We ran SevenNet-l3i5+D3(BJ) (machine-learned potential) on cubic cesium cadmium chloride (biaxially strained by +3% in the (001) plane) and found that its E(ε) − E(0) is 9.104 meV atom⁻¹ and its average in-plane normal stress (+ tensile, − compressive) is 1.568 GPa.

When lonsdaleite (carbon) (biaxially strained by -4.5% in the (10-10) plane, cell otherwise fixed) is calculated with GGA-PBE, the E(ε) − E(0) is 102.0 meV atom⁻¹ and the average in-plane normal stress (+ tensile, − compressive) is -69.31 GPa.

When SnGeC14 (P-4m2, No. 115) (biaxially strained by +0.5% in the (001) plane) is calculated with r²SCAN, the E(ε) − E(0) is 0.760 meV atom⁻¹ and the average in-plane normal stress (+ tensile, − compressive) is 3.347 GPa.

When tetragonal BaTiO3 (P4mm) (+1% uniaxial strain along [001], other dimensions held) is calculated with vdW-DF-cx, the E(ε) − E(0) is 0.518 meV atom⁻¹ and the tension-positive uniaxial stress is 1.319 GPa.

We ran SevenNet-l3i5 (machine-learned potential) on VZrN2 (P-3m1, No. 164) (biaxially strained by -4.5% in the (0001) plane) and found that its E(ε) − E(0) is 65.32 meV atom⁻¹ and its average in-plane normal stress (+ tensile, − compressive) is -22.61 GPa.

When Sn2In2AuSb (R3m, No. 160) (biaxially strained by -1.2% in the (0001) plane) is calculated with PET-MAD-S 1.6 (machine-learned potential), the E(ε) − E(0) is 1.335 meV atom⁻¹ and the average in-plane normal stress (+ tensile, − compressive) is -0.659 GPa.

We ran PBE+D3(BJ) on TiSeTe (P-3m1, No. 164) (biaxially strained by +2% in the (0001) plane, cell otherwise fixed) and found that its E(ε) − E(0) is 5.758 meV atom⁻¹ and its average in-plane normal stress (+ tensile, − compressive) is 2.372 GPa.

When SnBa2 (Pnma, No. 62) (+4.5% axial strain along [001] at fixed cross-section) is calculated with RPBE, the E(ε) − E(0) is 10.98 meV atom⁻¹ and the tension-positive uniaxial stress is 1.618 GPa.

When marcasite-type iron diphosphide (biaxially strained by +3% in the (001) plane) is calculated with LDA, the E(ε) − E(0) is 35.26 meV atom⁻¹ and the average in-plane normal stress (+ tensile, − compressive) is 14.84 GPa.

When GeSi5N8 (R-3m) (+2.4% biaxial strain in the (0001) plane, other dimensions held) is calculated with SevenNet-0+D3(BJ) (machine-learned potential), the E(ε) − E(0) is 24.64 meV atom⁻¹ and the average in-plane normal stress (+ tensile, − compressive) is 17.84 GPa.

We ran PET-OMat-S (machine-learned potential) on Co3Rh3MoTi (P4mm, No. 99) (biaxially strained by +0.8% in the (001) plane) and found that its E(ε) − E(0) is 1.683 meV atom⁻¹ and its average in-plane normal stress (+ tensile, − compressive) is 2.600 GPa.

When Nb5O12 (C2, No. 5) (biaxially strained by -0.8% in the (100) plane) is calculated with MACE-MPA-0 (machine-learned potential) (remark: doubtful: it relaxed to a cell whose proportions differ from the given one's by over 8%), the E(ε) − E(0) is 0.478 meV atom⁻¹ and the average in-plane normal stress (+ tensile, − compressive) is -0.576 GPa.